Calculated properties

Task: estimate the r2SCAN result for BaCu2S2 (space group I4_1/amd, no. 141) (-1% biaxial strain in the (001) plane).
Answer: strain normal to the (001) plane 0.641 %

Task: estimate the r2SCAN result for Si5C (space group I-4m2, no. 119) (+0.75% biaxial strain in the (001) plane).
Answer: strain normal to the (001) plane -0.513 %

Task: estimate the HSE06 result for Cd4ZnSeTe4 (space group I-4m2, no. 119) (-0.75% biaxial strain in the (001) plane).
Answer: strain normal to the (001) plane 0.945 %

Q: What does r2SCAN give for ZrGeO4 (zirconium orthogermanate) (space group I4_1/amd, no. 141) (+0.5% biaxial strain in the (001) plane)?
A: The strain normal to the (001) plane is -0.324 %.

Q: What does PBEsol give for Si5C3Ge2 (space group I-4m2, no. 119) (+0.8% biaxial strain in the (001) plane)?
A: The strain normal to the (001) plane is -0.808 %.

Q: What does HSE06 give for KRb3Sr4Bi4 (space group I4mm, no. 107) (+3.6% biaxial strain in the (001) plane)?
A: The strain normal to the (001) plane is -3.430 %.

Task: estimate the PBEsol result for BaHgAsH (space group P4/nmm, no. 129) (-0.5% biaxial strain in the (001) plane).
Answer: strain normal to the (001) plane 0.966 %

Q: What does r2SCAN give for TiRh2Ge2 (space group I4/mmm, no. 139) (+2% biaxial strain in the (001) plane)?
A: The strain normal to the (001) plane is -1.679 %.